First-principles data

r²SCAN on r²SCAN+rVV10 geometries gives a C atom (in C4H10AlO4; bonded to 3 H and C; one of 2 alike) of the adsorbed product of the step O-AlMe(OiPr)* + O3 → O-AlMe(OCMe2-OOOH)* (earlier: AlMe2(OiPr) monomer binds at O-H and loses Me as CH4) on (101)-oriented α-cristobalite SiO₂ with a single-silanol surface concentration of 4.9 × 10¹⁴ cm⁻² (coverage 0.61 × 10¹⁴ cm⁻²) (remark: the product may have lower forms) a Bader charge of C (ground state) of 0.01 e, a Bader charge of C (with the core hole, counting its charge) of -1.10 e and an adsorbate's gain of Bader electrons with the core hole (which overstates the charge transfer) of 0.07.
r²SCAN on r²SCAN+rVV10 geometries predicts that a C atom (bonded to H and 2 C; C-C 1.38 to 1.48 Å) of intact adsorbed MgCp2 on Ir(111) surface with a 1/4 ML (2×2) oxygen overlayer in fcc hollow sites (coverage 0.98 × 10¹⁴ cm⁻²) (remark: partly dissociated, with a bond stretched by over 18%) has a Bader charge of C (ground state) of -0.16 e, a Bader charge of C (with the core hole, counting its charge) of -1.29 e and an adsorbate's gain of Bader electrons with the core hole (which overstates the charge transfer) of 0.70.
r²SCAN on r²SCAN+rVV10 geometries gives a C atom (in C6H7; bonded to H and 2 C; one of 4 alike) of reacted Pt(MeCp)Me3 (split into C8H13Pt (on Si) and CH3 (on Si)) on clean Si(100)-p(2×2) surface with asymmetric dimers (coverage 0.85 × 10¹⁴ cm⁻²) (remark: other products may be lower) a Bader charge of C (ground state) of -0.17 e and a range of the initial-state C 1s shifts over the like atoms (highest less lowest) of 0.57 eV.
r²SCAN on r²SCAN+rVV10 geometries gives a C atom (in C4H11OSi; bonded to 3 H and C) of reacted SiMe3(OEt) (split into C4H11OSi (on Ru) and CH3 (on Ru)) on uncovered (0001) face of ruthenium (coverage 0.99 × 10¹⁴ cm⁻²) (remark: other products may be lower) a Bader charge of C (ground state) of -0.01 e.